Calculated properties

- WS₃ (Pm3̄m, cubic), (001) in-plane biaxial strain of +4.5%, no out-of-plane cell relaxation: optB88-vdW energy difference ΔE with respect to the unstrained lattice 68.30 meV per atom, half-trace of the in-plane stress tensor (compression negative) 8.377 GPa
- monoclinic SrC₂, [001] axis strained uniaxially by -2%: PBE energy difference ΔE with respect to the unstrained lattice 0.443 meV per atom, uniaxial stress (tension positive) -0.317 GPa
- Pd₄Y₃ (R3̄, rhombohedral), +4.5% [0001] uniaxial strain, lateral dimensions fixed: PET-MAD-S 1.6 (machine-learned potential) energy difference ΔE with respect to the unstrained lattice 15.70 meV per atom, uniaxial stress (tension positive) 5.128 GPa
- WTe2, sheet, +2% biaxial strain in its plane: PBEsol energy difference ΔE with respect to the unstrained lattice 9.088 meV per atom, mean in-plane 2D stress (positive = tensile) 2.093 N/m
- ordered In₀.₅Ga₀.₅Se, sheet, uniaxially strained by +3.2% along a shortest lattice vector: r2SCAN energy difference ΔE with respect to the unstrained lattice 6.177 meV per atom, uniaxial membrane stress (negative in compression) 1.832 N/m
- ordered Mg₀.₅Zn₀.₅O (R3m, rhombohedral), (101̄0) biaxial strain, ε = -1.5%: PET-OMAD-S (machine-learned potential) energy difference ΔE with respect to the unstrained lattice 3.110 meV per atom, half-trace of the in-plane stress tensor (compression negative) -2.755 GPa
- Hf₄PbSrBa₂O₁₂ (I4/mmm, tetragonal), [100] axis strained uniaxially by -2.4%: r2SCAN (remark: doubtful) energy difference ΔE with respect to the unstrained lattice 6.827 meV per atom
- SrCsCl₃ (P1, triclinic), sheared by +1.5% between the [100] and [010] axes: PBE energy difference ΔE with respect to the unstrained lattice 0.167 meV per atom, shear stress τ 0.092 GPa
- AlScO₃ (C2/m, monoclinic), (001) biaxial strain, ε = -0.75%: LDA energy difference ΔE with respect to the unstrained lattice 1.343 meV per atom, half-trace of the in-plane stress tensor (compression negative) -2.712 GPa
- 24R-SiC (R3m, rhombohedral), (0001) biaxial strain, ε = -0.5%: PET-OMat-S (machine-learned potential) energy difference ΔE with respect to the unstrained lattice 0.954 meV per atom, half-trace of the in-plane stress tensor (compression negative) -2.939 GPa
- GeSi7 (R3m), -2.25% biaxial strain in the (0001) plane: MACE-MPA-0 (machine-learned potential) energy difference ΔE with respect to the unstrained lattice 13.05 meV per atom, half-trace of the in-plane stress tensor (compression negative) -4.596 GPa
- Zr₂TiHfO₈ (P4̄2m, tetragonal), [001] axis strained uniaxially by -3%: PET-OMAD-S (machine-learned potential) energy difference ΔE with respect to the unstrained lattice 9.574 meV per atom, uniaxial stress (tension positive) -9.822 GPa
- AlGa₅P₃As₃ (Pmm2, orthorhombic), +2% [001] uniaxial strain, lateral dimensions fixed: PET-OMat-S (machine-learned potential) energy difference ΔE with respect to the unstrained lattice 2.983 meV per atom, uniaxial stress (tension positive) 2.131 GPa
- CrSe2 (P63/mmc), -2% biaxial strain in the (0001) plane: r2SCAN+rVV10 energy difference ΔE with respect to the unstrained lattice 10.69 meV per atom, half-trace of the in-plane stress tensor (compression negative) -4.611 GPa
- SiC₇ (P4̄3m, cubic), (001) biaxial strain, ε = +2%: PBEsol energy difference ΔE with respect to the unstrained lattice 12.83 meV per atom, half-trace of the in-plane stress tensor (compression negative) 15.25 GPa
- ZnTe (F4̄3m, cubic), [110] axis strained uniaxially by -4.5%: MACE-MPA-0 (machine-learned potential) energy difference ΔE with respect to the unstrained lattice 11.40 meV per atom, uniaxial stress (tension positive) -2.730 GPa